Relaxed structures from a DFT study of a Ga vacancy near the interface of pseudomorphic Al0.5Ga0.5N on GaN(0001)

They can include metastable forms and reference structures, such as a clean host or a free molecule. Learned potentials proposed many of the starting structures, and made any amorphous part.

A periodic cell (Al80Ga239N320, charge +3), relaxed in HSE06:
639
Lattice="12.7344 11.0283 0 -12.7344 11.0283 0 0 0 25.6158" pbc="T T T"
N -0.001 1.841 0.728
N -4.782 4.597 0.682
N -1.593 4.599 0.726
N 1.586 4.597 0.682
N 4.774 4.6 0.728
N -6.375 7.353 0.681
N -3.185 7.357 0.725
N -0.005 7.356 0.682
N 3.182 7.359 0.727
N 6.362 7.356 0.685
N -11.144 10.111 0.725
N -7.965 10.109 0.682
N -4.777 10.113 0.726
N -1.596 10.114 0.683
N 1.59 10.118 0.728
N 4.769 10.116 0.683
N 7.957 10.114 0.729
N 11.14 10.109 0.682
N -9.556 12.867 0.683
N -6.368 12.87 0.728
N -3.188 12.87 0.686
N 0 12.877 0.724
N 3.177 12.876 0.678
N 6.364 12.872 0.728
N 9.545 12.867 0.683
N -4.78 15.626 0.687
N -1.59 15.629 0.723
N 1.586 15.631 0.675
N 4.77 15.628 0.722
N -3.182 18.384 0.729
N -0.002 18.38 0.677
N 3.179 18.382 0.722
Ga -3.191 3.676 1.338
Ga 3.175 3.676 1.338
Ga -4.782 6.433 1.337
Ga 1.584 6.433 1.337
Ga -6.375 9.19 1.338
Ga -0.008 9.191 1.338
Ga 6.358 9.192 1.341
Ga -7.968 11.948 1.339
Ga -1.598 11.949 1.34
Ga 11.135 11.947 1.339
Ga 4.765 11.95 1.339
Ga -3.191 14.706 1.341
Ga 3.173 14.708 1.342
Ga -4.784 17.463 1.341
Ga 1.583 17.462 1.345
Ga -0.008 20.217 1.341
Ga 0.002 3.682 1.351
Ga -1.589 6.439 1.35
Ga 4.776 6.44 1.353
Ga -9.549 9.196 1.353
Ga -3.181 9.196 1.351
Ga 3.185 9.197 1.352
Ga 9.553 9.197 1.353
Ga -11.141 11.954 1.352
Ga -4.774 11.953 1.353
Ga 1.594 11.957 1.353
Ga 7.961 11.954 1.353
Ga -6.366 14.71 1.354
Ga 0.003 14.713 1.355
Ga 6.368 14.711 1.352
Ga -1.588 17.467 1.355
Ga 4.777 17.467 1.353
N -3.187 3.675 3.296
N 0.001 3.677 3.304
N 3.181 3.675 3.296
N -4.778 6.433 3.295
N -1.591 6.435 3.303
N 1.589 6.433 3.296
N 4.776 6.436 3.305
N -9.551 9.19 3.306
N -6.37 9.19 3.295
N -3.182 9.193 3.303
N -0.003 9.191 3.296
N 3.184 9.194 3.304
N 6.364 9.191 3.299
N 9.552 9.192 3.306
N -11.142 11.947 3.304
N -7.962 11.946 3.296
N 4.77 11.95 3.299
N 7.96 11.949 3.306
N 11.14 11.945 3.297
N -4.774 11.95 3.305
N -1.592 11.95 3.299
N 1.592 11.953 3.308
N -6.366 14.707 3.306
N -3.183 14.707 3.3
N 0.003 14.71 3.31
N 3.178 14.707 3.301
N 6.365 14.708 3.306
N -4.777 17.463 3.299
N -1.588 17.463 3.31
N 1.589 17.46 3.303
N 4.774 17.463 3.307
N -0.003 20.215 3.299
Ga -0.002 1.838 3.933
Ga -4.774 4.597 3.933
Ga -1.593 4.595 3.93
Ga 1.592 4.596 3.934
Ga 4.772 4.595 3.932
Ga -6.366 7.354 3.933
Ga -3.184 7.352 3.929
Ga 0 7.353 3.933
Ga 3.181 7.352 3.931
Ga 6.367 7.354 3.936
Ga -11.145 10.11 3.933
Ga -7.959 10.111 3.934
Ga -4.777 10.11 3.931
Ga -1.591 10.111 3.934
Ga 1.59 10.109 3.93
Ga 4.775 10.111 3.935
Ga 7.958 10.109 3.934
Ga 11.142 10.111 3.938
Ga -9.552 12.867 3.935
Ga -6.37 12.867 3.932
Ga -3.184 12.868 3.935
Ga -0.002 12.87 3.938
Ga 3.184 12.87 3.94
Ga 6.366 12.866 3.931
Ga 9.552 12.867 3.936
Ga -4.776 15.626 3.936
Ga -1.592 15.624 3.94
Ga 1.591 15.626 3.946
Ga 4.773 15.623 3.937
Ga -3.186 18.382 3.934
Ga 0.001 18.382 3.944
Ga 3.181 18.381 3.939
N 0 1.835 5.893
N -4.772 4.594 5.891
N -1.59 4.593 5.889
N 1.592 4.593 5.892
N 4.775 4.594 5.891
N -6.365 7.351 5.89
N -3.182 7.351 5.888
N 0.001 7.351 5.891
N 3.184 7.351 5.89
N 6.369 7.351 5.895
N -11.143 10.108 5.892
N -7.958 10.108 5.892
N -4.775 10.108 5.889
N -1.59 10.109 5.892
N 1.592 10.108 5.891
N 4.777 10.108 5.893
N 7.962 10.106 5.894
N 11.144 10.107 5.896
N -9.551 12.864 5.893
N -6.368 12.865 5.891
N -3.183 12.866 5.894
N 0 12.871 5.903
N 3.185 12.87 5.904
N 6.37 12.863 5.891
N 9.554 12.863 5.894
N -4.774 15.624 5.896
N -1.588 15.621 5.905
N 1.593 15.623 5.912
N 4.773 15.62 5.901
N -3.182 18.379 5.896
N 0.005 18.377 5.907
N 3.18 18.378 5.902
Ga -3.179 3.674 6.521
Ga 0.001 3.673 6.522
Ga 3.184 3.674 6.522
Ga -4.771 6.432 6.519
Ga -1.59 6.43 6.519
Ga 1.593 6.431 6.52
Ga 4.775 6.431 6.521
Ga -9.551 9.194 6.522
Ga -6.366 9.19 6.52
Ga -3.184 9.188 6.519
Ga 0.001 9.187 6.519
Ga 3.185 9.187 6.52
Ga 6.37 9.188 6.522
Ga 9.553 9.189 6.528
Ga -11.142 11.946 6.526
Ga -7.959 11.947 6.521
Ga -4.777 11.945 6.521
Ga -1.594 11.944 6.52
Ga 1.592 11.942 6.519
Ga 4.781 11.944 6.519
Ga 7.963 11.944 6.522
Ga 11.146 11.945 6.526
Ga -6.369 14.703 6.521
Ga -3.186 14.702 6.523
Ga 0.002 14.705 6.54
Ga 3.184 14.705 6.537
Ga 6.374 14.7 6.518
Ga -4.774 17.461 6.525
Ga -1.594 17.462 6.526
Ga 1.594 17.459 6.54
Ga 4.781 17.463 6.518
Ga 0.002 20.221 6.526
N -3.176 3.669 8.48
N 0.003 3.669 8.484
N 3.185 3.671 8.481
N -4.77 6.429 8.478
N -1.588 6.428 8.481
N 1.594 6.429 8.48
N 4.778 6.429 8.483
N -9.55 9.193 8.485
N -6.365 9.189 8.479
N -3.183 9.186 8.481
N 0.002 9.186 8.48
N 3.187 9.186 8.483
N 6.373 9.186 8.483
N 9.558 9.186 8.495
N -11.141 11.94 8.489
N -7.958 11.946 8.48
N -4.775 11.944 8.483
N -1.593 11.943 8.482
N 1.593 11.94 8.485
N 4.784 11.941 8.48
N 7.965 11.941 8.486
N 11.148 11.939 8.488
N -6.367 14.702 8.483
N -3.184 14.701 8.486
N 0.008 14.707 8.528
N 3.181 14.705 8.52
N 6.377 14.697 8.481
N -4.77 17.46 8.488
N -1.592 17.461 8.493
N 1.595 17.452 8.522
N 4.784 17.461 8.48
N 0.004 20.217 8.488
Ga 0.003 1.834 9.117
Ga -4.762 4.592 9.105
Ga -1.586 4.59 9.111
Ga 1.595 4.591 9.109
Ga 4.772 4.59 9.111
Ga -3.179 7.346 9.109
Ga 0.004 7.346 9.107
Ga 3.184 7.345 9.11
Ga 6.368 7.348 9.109
Ga -6.354 7.354 9.106
Ga -11.142 10.107 9.124
Ga -7.952 10.111 9.11
Ga -4.774 10.105 9.11
Ga -1.591 10.1 9.105
Ga 1.593 10.096 9.109
Ga 4.781 10.1 9.106
Ga 7.962 10.104 9.114
Ga 11.15 10.107 9.123
Ga -0.002 12.846 9.102
Ga 3.192 12.845 9.095
Ga -9.549 12.864 9.112
Ga -6.369 12.863 9.111
Ga -3.186 12.861 9.108
Ga 6.375 12.859 9.109
Ga 9.559 12.862 9.112
Ga -4.78 15.621 9.108
Ga -1.607 15.628 9.111
Ga 1.598 15.623 9.145
Ga 4.798 15.627 9.097
Ga -3.185 18.379 9.123
Ga -0.007 18.388 9.109
Ga 3.202 18.39 9.102
N 0.002 1.828 11.082
N -4.755 4.591 11.066
N -1.585 4.587 11.074
N 1.596 4.59 11.069
N 4.77 4.589 11.074
N -3.178 7.344 11.071
N 0.007 7.347 11.067
N 3.183 7.345 11.074
N 6.372 7.346 11.072
N -6.352 7.352 11.066
N -11.147 10.095 11.094
N -7.947 10.112 11.069
N -4.773 10.104 11.074
N -1.588 10.099 11.068
N 1.592 10.099 11.075
N 4.784 10.097 11.07
N 7.963 10.099 11.081
N 11.155 10.099 11.093
N -0.005 12.838 11.074
N 3.197 12.835 11.062
N -9.548 12.86 11.073
N -6.368 12.863 11.074
N -3.181 12.862 11.072
N 6.374 12.856 11.076
N 9.563 12.857 11.075
N -4.78 15.622 11.072
N -1.615 15.629 11.087
N 4.809 15.624 11.063
N -3.177 18.372 11.096
N -0.007 18.387 11.077
N 3.211 18.393 11.063
N 1.603 15.62 11.246
Ga -0.072 14.657 11.648
Ga 3.276 14.651 11.64
Ga -3.169 3.666 11.707
Ga 0.008 3.67 11.699
Ga 3.18 3.669 11.708
Ga -4.765 6.427 11.704
Ga -1.583 6.426 11.694
Ga 1.592 6.423 11.706
Ga 4.776 6.427 11.695
Ga -9.532 9.206 11.711
Ga -6.363 9.187 11.709
Ga -3.183 9.18 11.693
Ga 0 9.176 11.704
Ga 3.189 9.179 11.694
Ga 6.372 9.178 11.707
Ga 9.557 9.189 11.707
Ga -11.137 11.943 11.706
Ga -7.959 11.946 11.71
Ga -4.78 11.94 11.695
Ga -1.609 11.922 11.703
Ga 1.598 11.928 11.691
Ga 4.795 11.921 11.703
Ga 7.973 11.939 11.697
Ga 11.149 11.939 11.719
Ga -6.375 14.7 11.695
Ga -3.212 14.693 11.705
Ga 6.404 14.696 11.69
Ga -4.78 17.455 11.708
Ga -1.586 17.467 11.722
Ga 4.799 17.469 11.697
Ga 1.61 17.559 11.668
Ga 0.001 20.214 11.744
Al 1.616 15.623 13.581
N 4.827 17.469 13.644
N -3.197 3.643 13.678
N 0.037 3.681 13.657
N 3.152 3.652 13.678
N -4.79 6.406 13.674
N -1.552 6.443 13.652
N 1.565 6.41 13.677
N 4.806 6.447 13.654
N -9.51 9.206 13.656
N -6.392 9.167 13.68
N -3.151 9.201 13.652
N -0.026 9.169 13.677
N 3.216 9.205 13.654
N 6.343 9.168 13.68
N 9.59 9.199 13.669
N -11.11 11.949 13.666
N -7.987 11.929 13.679
N -1.623 11.924 13.681
N 4.752 11.924 13.68
N 11.126 11.902 13.694
N -4.748 11.959 13.654
N 1.625 11.965 13.657
N 7.999 11.955 13.658
N -6.343 14.72 13.652
N -3.223 14.68 13.683
N 0.015 14.709 13.663
N 3.192 14.669 13.662
N 6.418 14.711 13.651
N -4.801 17.441 13.683
N -1.534 17.472 13.71
N 1.597 17.454 13.669
N -0.013 20.139 13.752
Al -4.749 4.589 14.247
Al -1.593 10.092 14.247
Al 4.778 10.097 14.247
Ga 0 12.845 14.246
Al -3.196 12.853 14.249
Al 3.191 12.852 14.23
Al -4.795 15.621 14.249
Ga 4.815 15.636 14.235
Ga 0.01 1.831 14.276
Ga -1.577 4.589 14.268
Al 1.592 4.588 14.257
Ga 4.769 4.593 14.268
Al -6.347 7.348 14.258
Ga -3.168 7.345 14.265
Al 0.005 7.343 14.254
Ga 3.185 7.346 14.267
Al 6.361 7.348 14.253
Ga -11.119 10.098 14.283
Al -7.952 10.109 14.264
Ga -4.771 10.103 14.268
Ga 1.596 10.096 14.265
Ga 7.965 10.104 14.272
Al 11.156 10.084 14.277
Al -9.55 12.861 14.258
Ga -6.369 12.866 14.268
Ga 6.385 12.859 14.26
Al 9.565 12.852 14.258
Ga -1.615 15.615 14.255
Al 0.058 18.313 14.305
Ga -3.188 18.382 14.269
Ga 3.23 18.387 14.352
N -4.769 4.571 16.147
N -1.623 10.072 16.148
N 4.741 10.083 16.149
N 3.144 12.854 16.142
N 0.033 1.845 16.238
N -1.55 4.607 16.23
N 1.558 4.576 16.155
N 4.789 4.617 16.229
N -6.34 7.324 16.156
N -0.024 7.333 16.153
N 6.321 7.337 16.153
N -3.13 7.363 16.226
N 3.206 7.374 16.228
N 11.135 10.044 16.179
N -11.103 10.114 16.25
N -7.966 10.131 16.161
N -4.739 10.122 16.23
N 1.619 10.138 16.228
N 7.99 10.121 16.235
N -3.226 12.837 16.154
N 9.53 12.831 16.158
N -9.584 12.851 16.158
N -6.334 12.897 16.23
N 0.014 12.875 16.217
N 6.401 12.882 16.23
N -4.843 15.615 16.151
N -1.643 15.625 16.23
N 4.86 15.648 16.209
N -3.172 18.398 16.234
N 3.36 18.471 16.219
N 0.054 18.202 16.361
Ga -3.162 3.661 16.799
Al 0.012 3.675 16.797
Ga 3.165 3.674 16.801
Ga -4.747 6.425 16.791
Al -1.572 6.43 16.793
Ga 1.583 6.423 16.8
Al 4.764 6.438 16.795
Al -9.508 9.174 16.763
Ga -6.375 9.181 16.783
Al -3.182 9.176 16.791
Ga -0.005 9.172 16.799
Al 3.182 9.188 16.794
Ga 6.36 9.178 16.802
Al 9.55 9.194 16.809
Al -4.792 11.937 16.794
Ga -1.652 11.879 16.799
Al 1.587 11.941 16.801
Ga 4.808 11.895 16.797
Al 7.977 11.944 16.796
Ga 11.145 11.935 16.804
Al -11.129 11.953 16.8
Ga -7.964 11.961 16.795
Al -6.394 14.711 16.796
Ga -3.305 14.668 16.805
Al 6.45 14.706 16.787
Al -1.719 17.412 16.848
Ga -4.825 17.459 16.804
Al 4.794 17.513 16.761
Al -0.364 14.522 16.904
Ga 3.522 14.538 16.877
Ga 0.031 20.249 16.859
N 0.873 17.264 17.015
N 1.041 17.336 18.264
N 0.033 3.697 18.692
N -1.55 6.452 18.689
N 4.792 6.459 18.689
N -3.153 9.206 18.687
N 3.21 9.218 18.687
N 9.567 9.219 18.702
N -9.509 9.26 18.685
N 4.73 11.944 18.749
N -11.11 11.973 18.696
N -4.753 11.967 18.688
N 1.612 11.974 18.686
N 7.984 11.976 18.69
N -6.349 14.733 18.689
N -0.035 14.684 18.683
N 3.133 14.712 18.712
N 6.395 14.732 18.681
N -1.675 17.475 18.713
N 4.853 17.479 18.679
N -3.214 3.659 18.757
N 3.143 3.666 18.761
N -4.78 6.408 18.755
N 1.556 6.419 18.759
N -6.401 9.174 18.757
N -0.036 9.175 18.757
N 6.322 9.181 18.759
N -1.642 11.92 18.753
N 11.102 11.943 18.761
N -7.99 11.96 18.759
N -3.25 14.679 18.759
N -4.85 17.446 18.76
N -0.054 20.249 18.787
Al 1.523 15.553 19.236
Ga 0.004 1.854 19.337
Al -4.767 4.593 19.334
Ga -1.58 4.602 19.335
Al 1.58 4.598 19.334
Ga 4.766 4.608 19.337
Al -0.005 7.347 19.333
Al -6.3 7.36 19.327
Ga -3.155 7.355 19.335
Ga 3.179 7.359 19.336
Al 6.327 7.357 19.338
Ga -4.763 10.116 19.332
Al -1.606 10.09 19.336
Ga 1.594 10.101 19.336
Al 4.757 10.107 19.335
Ga 7.946 10.128 19.341
Al 11.099 10.146 19.349
Al -7.93 10.168 19.328
Al 3.161 12.837 19.343
Al -9.561 12.88 19.336
Ga -6.362 12.889 19.337
Al -3.213 12.853 19.341
Ga 6.376 12.875 19.337
Al 9.539 12.873 19.335
Al -4.819 15.627 19.343
Al -0.198 18.471 19.316
Ga -11.136 10.146 19.356
Ga -0.016 12.81 19.363
Ga -1.666 15.635 19.378
Ga 4.817 15.652 19.356
Ga -3.268 18.41 19.363
Ga 3.517 18.586 19.39
N 1.538 15.641 21.113
N -4.818 4.578 21.221
N 1.55 4.581 21.224
N -6.405 7.336 21.213
N -0.039 7.339 21.223
N 6.319 7.342 21.227
N -7.997 10.095 21.216
N -1.631 10.096 21.223
N 4.729 10.104 21.221
N 11.094 10.095 21.232
N -9.591 12.852 21.226
N -3.225 12.85 21.225
N 3.134 12.867 21.213
N 9.507 12.851 21.224
N -4.821 15.611 21.228
N -0.047 18.36 21.172
N 0.023 1.86 21.294
N -1.567 4.617 21.293
N 4.798 4.62 21.294
N -3.155 7.374 21.292
N 3.206 7.38 21.293
N -11.119 10.134 21.3
N -4.748 10.131 21.29
N 1.616 10.138 21.29
N 7.976 10.136 21.295
N -6.34 12.891 21.294
N 0.023 12.892 21.294
N 6.387 12.892 21.288
N -1.58 15.645 21.299
N 4.796 15.646 21.286
N -3.174 18.408 21.305
N 3.21 18.406 21.253
Ga 3.157 14.715 21.849
Ga 1.562 17.468 21.837
Ga -3.195 3.675 21.869
Al 0.001 3.686 21.869
Ga 3.166 3.679 21.87
Ga -4.779 6.429 21.87
Al -1.587 6.44 21.87
Ga 1.576 6.432 21.869
Al 4.768 6.443 21.872
Al -9.551 9.229 21.88
Ga -6.376 9.193 21.869
Al -3.182 9.196 21.87
Ga -0.015 9.187 21.871
Al 3.181 9.199 21.87
Ga 6.344 9.193 21.873
Al 9.539 9.206 21.881
Ga -1.617 11.941 21.88
Ga 4.76 11.95 21.871
Al -11.144 11.967 21.875
Ga -7.974 11.956 21.871
Al -4.779 11.953 21.872
Al 1.59 11.952 21.875
Al 7.958 11.958 21.872
Ga 11.125 11.955 21.875
Al -6.375 14.714 21.874
Ga -3.22 14.695 21.884
Al -0.007 14.719 21.852
Al 6.375 14.708 21.873
Ga -4.809 17.461 21.883
Al -1.61 17.473 21.871
Al 4.799 17.462 21.879
Ga -0.022 20.23 21.867
N 0.038 14.739 23.737
N -3.224 3.661 23.822
N 0.03 3.7 23.76
N 3.145 3.66 23.823
N -4.815 6.418 23.82
N 1.554 6.419 23.822
N -1.56 6.458 23.76
N 4.804 6.459 23.762
N -9.519 9.211 23.757
N -6.405 9.174 23.819
N -3.151 9.216 23.76
N -0.037 9.178 23.822
N 3.212 9.219 23.76
N 6.325 9.179 23.824
N 9.578 9.217 23.766
N -7.997 11.93 23.822
N -1.629 11.936 23.825
N 4.732 11.939 23.819
N 11.103 11.932 23.825
N -11.112 11.97 23.762
N -4.744 11.972 23.761
N 1.622 11.977 23.758
N 7.986 11.975 23.761
N -6.337 14.73 23.763
N -3.222 14.691 23.828
N 3.134 14.7 23.796
N 6.393 14.732 23.758
N -4.816 17.447 23.83
N 1.554 17.449 23.782
N -1.559 17.49 23.752
N 4.803 17.489 23.754
N -0.039 20.199 23.813
Ga 0 1.848 24.398
Al -4.783 4.598 24.404
Ga -1.59 4.603 24.395
Al 1.583 4.598 24.403
Ga 4.774 4.604 24.397
Al -6.371 7.357 24.404
Ga -3.179 7.36 24.395
Al -0.007 7.354 24.403
Ga 3.183 7.361 24.395
Al 6.354 7.357 24.408
Ga -11.144 10.119 24.397
Al -7.963 10.113 24.405
Ga -4.772 10.117 24.396
Al -1.598 10.111 24.405
Ga 1.592 10.117 24.397
Al 4.763 10.114 24.405
Ga 7.955 10.12 24.399
Al 11.132 10.113 24.405
Al -9.559 12.87 24.404
Ga -6.366 12.875 24.397
Al -3.193 12.868 24.41
Ga 0.002 12.879 24.393
Al 3.172 12.874 24.4
Ga 6.367 12.875 24.398
Al 9.541 12.87 24.405
Al -4.788 15.626 24.411
Ga -1.59 15.633 24.393
Al 1.581 15.632 24.399
Ga 4.774 15.63 24.394
Ga -3.186 18.391 24.399
Al -0.009 18.384 24.4
Ga 3.183 18.389 24.396
